compound; case; method; remark; result
gaseous NiCl2(NCMe); name: (acetonitrile)dichloronickel; B2GP-PLYP-D3(BJ)//ωB97X-D3(BJ); "not checked against measurements; the ion may have a lower form"; adiabatic electron affinity (anion is a weakly bound complex of fragments) 2.91 eV
gaseous LaCl(NiPr2); name: chloro(diisopropylamido)lanthanum; ωB97M-V//ωB97X-D3(BJ); not checked against measurements; adiabatic electron affinity 0.79 eV
gaseous ZrBr2; name: zirconium dibromide; r2SCAN-D4//ωB97X-D3(BJ); "not checked against measurements; a ground state's spin is unsure; this method's vertical and adiabatic electronic energies are in an impossible order, so at least one is poor"; adiabatic electron affinity 1.19 eV
gaseous Cr(CO)3; name: tricarbonylchromium; CCSD(T)//ωB97X-D3(BJ); a ground state's spin is unsure; adiabatic electron affinity 1.33 eV
gaseous Sc(tBu)Cl; name: (tert-butyl)chloroscandium; ωB97M-V//ωB97X-D3(BJ); not checked against measurements; AEA (anion rearranges) 0.92 eV
gaseous NiO; name: nickel monoxide; ωB97M-V//ωB97X-D3(BJ); a ground state's spin is unsure; adiabatic electron affinity 1.38 eV
gaseous FeO2; name: iron dioxide; PBE0-D3(BJ)//ωB97X-D3(BJ); a ground state's spin is unsure; adiabatic electron affinity 2.62 eV
gaseous Mo(iPrCp)2; name: bis(isopropylcyclopentadienyl)molybdenum; PBE0-D3(BJ)//ωB97X-D3(BJ); -; adiabatic electron affinity 0.53 eV
gaseous AsH(NiPr2); name: (diisopropylamido)hydridoarsenic; ωB97M-V//ωB97X-D3(BJ); not checked against measurements; adiabatic electron affinity 0.88 eV
gaseous SiBr(OMe)3; name: bromotrimethoxysilane; CCSD(T)//ωB97X-D3(BJ); "not checked against measurements; the ion is at best metastable"; "adiabatic electron affinity -0.52 eV; negative-ion vertical detachment energy 1.89 eV"
gaseous Pt(vtms)(CO); name: carbonyl(vinyltrimethylsilane)platinum; ωB97M-V//ωB97X-D3(BJ); not checked against measurements; adiabatic electron affinity 0.89 eV
gaseous W(CO)4(NCMe); name: (acetonitrile)tetracarbonyltungsten; r2SCAN-D4//ωB97X-D3(BJ); "not checked against measurements; the ion may have a lower form"; adiabatic electron affinity 1.74 eV